Calculated properties

[GGA-PBEsol] ScHfSb (space group P4/nmm): ΔEf = -0.7 eV per atom
[PET-OMat-S (machine-learned potential)] Pd2PtNiSi4 (space group Amm2): ΔEf = -0.5 eV per atom
[SevenNet-l3i5 (machine-learned potential)] hexagonal Co₇Ge₃Si (space group P-6m2, #187): ΔEf = -0.2 eV per atom
[DFT-LDA] TaNb3Mo3Al (space group R3) (remark: doubtful: it includes the strain energy of another functional's geometry): ΔEf = -0.1 eV per atom
[DFT-LDA] trigonal In₂AlAs₂Sb (space group P-3m1, #164) (remark: doubtful: it includes the strain energy of another functional's geometry): ΔEf = -0.1 eV per atom
[r2SCAN meta-GGA] Ca2CdAuZn4 (space group Pm): ΔEf = -0.4 eV per atom
[r2SCAN meta-GGA] rhombohedral MgCd₆Se₅Te₂ (space group R3m, #160): ΔEf = -0.8 eV per atom
[TPSS] cubic BePb₃S₄ (space group P-43m, #215): ΔEf = -0.4 eV per atom
[GGA-PBEsol] CaLa2SiO6 (space group R-3): ΔEf = -3.3 eV per atom
[r2SCAN meta-GGA] rhombohedral In₄NAs₂Sb (space group R3m, #160): ΔEf = -0.1 eV per atom
[HSE06 hybrid DFT] tetragonal Ac₂HfN₂O₂ (space group I4/mmm, #139): ΔEf = -2.5 eV per atom
[GGA-PBEsol] tetragonal Co₄PtFe₄ (space group I4/mmm, #139): ΔEf = 0.0 eV per atom
[rVV10] tetragonal ScSb₂ (space group P4/nmm, #129) (remark: doubtful: it includes the strain energy of another functional's geometry): ΔEf = -0.4 eV per atom
[r2SCAN+SOC] tetragonal MgLi₂SnSe₄ (space group I-4, #82): ΔEf = -1.1 eV per atom
[rVV10] trigonal Mo₂Pt₂Se₅Te₃ (space group P3m1, #156): ΔEf = -0.2 eV per atom
[SOGGA11] monoclinic Mg₃Sn₃Se₂Te₄ (space group C2/m, #12): ΔEf = -0.7 eV per atom
[r2SCAN meta-GGA] orthorhombic Li₂GeO₃ (space group Cmc2₁, #36): ΔEf = -2.2 eV per atom
[SOGGA] tetragonal Mn₄CoNi₁₅ (space group P4/mmm, #123) (remark: doubtful: it includes the strain energy of another functional's geometry): ΔEf = -0.1 eV per atom
[OFR2] rhombohedral Fe₈Al₃ (space group R-3m, #166), FM: ΔEf = -0.2 eV per atom
[HSE06 hybrid DFT] monoclinic Zr₂TaC₂ (space group C2/c, #15): ΔEf = -0.9 eV per atom
[GGA-PBE] orthorhombic Lu₃Fe₄Ge₄ (space group Immm, #71): ΔEf = -0.5 eV per atom
[r2SCAN meta-GGA] tetragonal K₂TeI₆ (space group I4/m, #87): ΔEf = -1.0 eV per atom
[PET-MAD-S 1.6 (machine-learned potential)] cubic ordered Nb₃Al₀.₅In₀.₅ (space group Pm-3, #200): ΔEf = -0.1 eV per atom
[r2SCAN meta-GGA] tetragonal Ti₃WAl₂ (space group P4/mmm, #123): ΔEf = -0.3 eV per atom
[r2SCAN+rVV10] monoclinic C₆H₂₂N₂O₆P₂ (space group P2₁/c, #14) (remark: doubtful: it includes the strain energy of another functional's geometry): ΔEf = -0.7 eV per atom
[r2SCAN+D3(BJ)] monoclinic PdAgBr₆ (space group C2/m, #12): ΔEf = -0.5 eV per atom
[r2SCAN meta-GGA] tetragonal MgCu₂GeSe₄ (space group I-4, #82): ΔEf = -0.6 eV per atom
[GGA-PBEsol] hexagonal PbSiTeO₆ (space group P-6c2, #188): ΔEf = -1.7 eV per atom
[r2SCAN+D3(BJ)] monoclinic C₄Te₆ (space group P2₁/c, #14) (remark: doubtful: it includes the strain energy of another functional's geometry): ΔEf = 0.8 eV per atom
[WC] trigonal CaSn₂S₃ (space group P-3m1, #164): ΔEf = -1.1 eV per atom
[r2SCAN meta-GGA] V4Mo3Ir (space group P4/mmm): ΔEf = -0.2 eV per atom
[r2SCAN meta-GGA] monoclinic Fe₃Si₄ (space group C2/m, #12), FM: ΔEf = -0.1 eV per atom